* bare Mo(110) surface, reaction Ta(NMe2)5 → Ta(NMe2)4* + NMe2* (dissociative adsorption), 1.12 nm² cell: r2SCAN+rVV10 change in zero-point energy from the separated reactants to the product -0.06 eV
* bare p(2×2) reconstruction of Si(100), dimers buckled, reaction HfCl4 → HfCl3* + Cl* (dissociative adsorption), 1.18 nm² cell: r2SCAN+rVV10 change in zero-point energy from the separated reactants to the product 0.04 eV